Crystal & Symmetry & Case & observed & Theory & Remark & Result \\
\hline
CSi7 & Pmm2 & - & - & DFT (PBEsol) & without LO-TO splitting & highest-frequency Γ mode without LO–TO splitting 698 1/cm \\
MgInZr$_8$Au$_2$ & I4/mmm & - & - & DFT (PBEsol) & - & calculated E$_g$ 0.00 eV \\
AuCu4 & I4/m & - & - & r2SCAN+rVV10 & - & volume 12.6 Å3/atom \\
Al4P2AsSb & R3m & - & - & r2SCAN+D3(BJ) & - & harmonic mean of the directional hole effective masses 0.285 m₀ \\
V$_4$AgAlC$_2$ & P$\bar{6}$m2 & - & - & DFT (PBEsol) & - & bulk modulus K 181 GPa \\
ordered LiCaBr$_{1.5}$Cl$_{1.5}$ & P1 & - & - & DFT (PBEsol) & - & heat of formation -2.09 eV per atom \\
GaAlAs2 & C2/m & - & - & r2SCAN meta-GGA & - & D$_{calc}$ 4.376 g/cc; average nearest-neighbour interatomic distance 2.463 Å; length of lattice vector a 13.58 Å; unit cell dimension b 4.019 Å; length of lattice vector c 6.958 Å; β angle of the conventional unit cell 99.85 degrees \\
Ga$_6$P$_2$As$_3$Sb & P$\bar{4}$m2 & - & - & HSE06 hybrid DFT & - & calculated lowest direct bandgap 1.239 eV \\
Pb$_3$HgSe$_2$Te$_2$ & R$\bar{3}$m & - & - & HSE06 hybrid DFT & - & D$_{calc}$ 8.497 g/cc; average nearest-neighbour interatomic distance 3.084 Å; length of lattice vector a 4.419 Å; length of lattice vector c 42.83 Å; average Hg-site bond length (6 nearest neighbors) 2.953 Å \\
CsK$_2$ScP$_2$O$_8$ & P$\bar{3}$m1 & -2.4% axial strain in the [11$\bar{2}$0] direction & - & DFT (PBEsol) & - & strain energy per atom 3.432 meV atom⁻¹; axial stress under uniaxial loading (tensile positive) -3.090 GPa \\
Sr$_3$PdAl$_3$Ge$_2$ & P$\bar{6}$2m & in the Ca$_3$PdAl$_3$Ge$_2$ lattice & - & DFT (PBEsol) & - & phonon contribution to the basal-plane electrical resistivity at room temperature 32.17 μΩ·cm; ρ$_c$ (phonon-limited, 300 K) 95.72 μΩ·cm; e-ph coupling constant 0.310; mean free path l$_e$ of conduction electrons at room temperature 7.785 nm \\
Cu2GeTe3 & Imm2 & -2% biaxial strain in the (010) plane & - & r2SCAN meta-GGA & - & longest Cu–neighbour distance in the first coordination sphere 2.552 Å; strain perpendicular to the (010) plane 1.484 % \\
In5Al2Sb7 & I-4m2 & - & - & SG4 & doubtful: it includes the strain energy of another functional's geometry & heat of formation -0.01 eV per atom \\
BGa4P4Sb & R3m & - & - & PBEsol+D3(BJ) & doubtful: it includes the strain energy of another functional's geometry & heat of formation -0.05 eV per atom \\
ordered Zr$_{0.5}$Ti$_{0.5}$MoSi & P4mm & - & - & r2SCAN-L & - & heat of formation -0.52 eV per atom \\
HgPbS$_2$ & P$\bar{4}$m2 & at 1.5 GPa & - & r2SCAN meta-GGA & - & volume 29.7 Å3/atom \\
Al$_3$Zn$_2$Sn & P4/mmm & - & - & DFT-LDA & - & density of electronic states g(E) within roughly 0.2 eV on either side of the Fermi level 0.435 states/eV per atom \\
Ga2Te3 & Imm2 & - & Ga2Te3 (sphalerite, F-43m): density 5.75 g/cm³ & r2SCAN meta-GGA & - & D$_{calc}$ 5.383 g/cc; average nearest-neighbour interatomic distance 2.600 Å; length of lattice vector a 4.183 Å; unit cell dimension b 12.64 Å; length of lattice vector c 6.096 Å; mean radius of the first coordination shell around the tellurium site 2.646 Å \\
Al$_2$CO & P$\bar{4}$m2 & - & - & DFT (PBEsol) & - & bulk modulus K 155 GPa \\
La$_2$AuO$_2$ & I4/mmm & - & - & r2SCAN meta-GGA & - & ρλ figure of merit for c-axis transport 1340 10⁻¹⁶ Ω m² \\
TaRu$_3$ & I4/mmm & - & - & r2SCAN meta-GGA & - & calculated E$_g$ 0.00 eV \\
WMo5N3 & P3m1 & - & - & vdW-DF2 & - & volume 12.9 Å3/atom \\
Sn3GeS8 & C2 & - & - & DFT (PBEsol) & - & average high-frequency dielectric constant 5.947; n$_{avg}$ (long-wavelength limit, mean over directions) 2.439 \\
Mg$_2$SiO$_4$ & Cmc2$_1$ & at 15 GPa & Mg2SiO4 (forsterite, Pnma) at ambient pressure: band gap 7.8 eV & r2SCAN meta-GGA & - & calculated lowest direct bandgap 6.500 eV \\